Computed values

amorphous SiO₂ surface bearing 4.1 OH groups per nm², reaction O-H* + MoOCl4 → O-MoCl4(OH)*, 1.45 nm² cell, gas at 10 Pa | transition-state theory on rev-vdW-DF2//r²SCAN+rVV10 (remark: this method missed its lab check on sticking probabilities; one patch of a glass that a learned potential made; the product can fall back, so it assumes a further step that takes 1 s; the product is barely a minimum; the slab has a lower form; with estimated vibrations) | log10 of the net turnover frequency in s⁻¹ at 150 °C, neglecting competing reactions -12.7 | log10 of the net turnover frequency in s⁻¹ at 250 °C, neglecting competing reactions -13.0 | log10 of the net turnover frequency in s⁻¹ at 350 °C, neglecting competing reactions -13.2 | log10 of the net turnover frequency in s⁻¹ at 450 °C, neglecting competing reactions -13.4